Calculated properties

- rutile titanium dioxide, $\mathrm{V_{O}}$ defect, charge 0, spin 1, about C1 symmetry, nucleus: Ti with 6 O at 1.98 to 2.05 Å, 7.52 Å from the atom with the most spin: DFT-HSE06 (remark: hardly checked against measurements for such a metal; much of the isotropic part may be the PAW potential's error; the orbital term is left out, and may be large) ⁴⁷Ti Fermi contact term a$_{iso}$ 14.6 MHz